Computed values

Task: estimate the rev-vdW-DF2 result for the reaction Ru(cod)(CO)3* + O* → Ru(cyclo[CCH2CH2CHCHCH2CH2CH])(CO)3* + OH* on Ru(0001) (cod: 1,5-cyclooctadiene) (remark: this method puts whole depositions too far uphill; a ligand is bound by another atom than usual).
Answer: reaction energy (each species adsorbed separately) 0.37 eV

Q: What does r²SCAN+rVV10 give for a loss peak (mostly the O-H stretch of hydrogen-bonded OH bonded to two Hf) in the infrared difference spectrum (after less before, reacting groups only, field normal to the surface, 20 cm-1 line width) of the step O-H* + HfI4 → O-HfI3* + HI on hydroxylated monoclinic HfO2(-111), with 2.3 terminal OH and 2.3 bridging OH per nm² (1.3 nm² cell) (remark: such values missed their lab check in r2SCAN+rVV10; the product may have lower forms)?
A: The harmonic wavenumber is 3109 cm-1.

Q: What does DFT-r2SCAN give for CLu<sub>5</sub>Si<sub>3</sub> in P6<sub>3</sub>/mcm, #193 (crystal structure from r2SCAN)?
A: The mean Fermi velocity is 2.93 ×10⁵ m/s.

Q: What does CCSD(T)//ωB97X-D3(BJ) give for the TaH<sub>3</sub>⁻ + H dissociation channel of electron attachment to an isolated TaH<sub>4</sub> molecule (remark: not checked against measurements)?
A: The thermochemical threshold energy at 0 K is 2.14 eV.